crystal	theory	remark	result
film of cubic ThSe(100) on cubic Au(100)	r2SCAN+rVV10	-	separation work 2.28 J m-2; shortest interfacial contact distance 3.00 Å; contact potential -2.43 eV
film of cubic PtSn2(111) on trigonal SrMg2N2(0001)	r2SCAN+rVV10	this method failed a lab check: work of separation	separation work 1.05 J m-2